Pb4SnSe4Te (Cm), (010) surface plane, 6.5 Å slab; DFT-LDA; electron affinity: 4.13 eV
RhSbSe (P2_13), Sn_Sb defect, 1 of 16 replaced; HSE06 hybrid DFT (remark: doubtful: it includes the strain energy of another functional's geometry); substitution energy: 0.93 eV
HfTiSnS6 (R3), two-dimensional (2D) nanosheet, 2L; MS1 (remark: doubtful: the cells may differ in a second way, such as a distortion that only some of them made, so their differences needn't come from the stated change); ionization energy: 6.80 eV
Co2Ga2Ge (P-3m1), Tl_Ga defect, 1 of 12 replaced; MACE-MPA-0 (machine-learned potential); substitution energy: 1.61 eV